{"compound": "KPuO(PO4)", "space_group": "C2/c, No. 15", "method": "r²SCAN", "c-axis hole mass mh,c [m0]": 2.1}
{"compound": "Cs2IrCl4F2", "space_group": "C2/m, No. 12", "method": "r²SCAN+rVV10", "mh* (16° from a) [m0]": 6.8, "m*h,b [m0]": 14, "effective hole mass along a direction tilted 16° from the normal to the a–b plane [m0]": 14}
{"compound": "PbIn2UCl8", "space_group": "P2/m, No. 10", "method": "r²SCAN+rVV10", "valence-band hole effective mass at an angle of 8° to the reciprocal axis a* [m0]": 1.8, "hole eff. mass (8° from c) [m0]": 7.7, "m*h,b [m0]": 8.8}
{"compound": "Na4Sc3UTe8", "space_group": "R-3m, No. 166", "method": "r²SCAN+rVV10", "mh* (ab plane) [m0]": 12}